Simulation summary

2H-Te2W, absolute temperature 300 K / r2SCAN+rVV10 / κ_ph: 18 W m⁻¹ K⁻¹ / isotopically pure lattice thermal conductivity: 19 W m⁻¹ K⁻¹ / κ_L at 100 nm grain size: 8.5 W m⁻¹ K⁻¹ / thermal diffusivity α (lattice only): 12 mm²/s / isochoric heat capacity per unit volume: 1.54 MJ/(m³ K) / heat-capacity-weighted relative anharmonic linewidth (% of phonon frequency): 0.33
LaSn2 (Cmmm) / r2SCAN meta-GGA / one-dimensional rms displacement of La atoms at 0 K: 0.036 angstrom / one-dimensional rms displacement of Sn atoms at 0 K: 0.043 angstrom
Co2MnSe4 (C2/m) / r2SCAN meta-GGA / Co-projected mean phonon frequency: 213 cm-1 / Mn-projected mean phonon frequency: 146 cm-1 / Se-projected mean phonon frequency: 156 cm-1
Cs2K2RuO4 (C2/m) / r2SCAN meta-GGA / square root of the a-axis mean-square displacement of Cs at 298 K: 0.125 angstrom / square root of the b-axis mean-square displacement of Cs at 298 K: 0.129 angstrom / r.m.s. amplitude of thermal vibration of Cs along the c-axis at T = 298 K: 0.135 angstrom / square root of the a-axis mean-square displacement of K at 298 K: 0.163 angstrom / square root of the b-axis mean-square displacement of K at 298 K: 0.131 angstrom / r.m.s. amplitude of thermal vibration of K along the c-axis at T = 298 K: 0.140 angstrom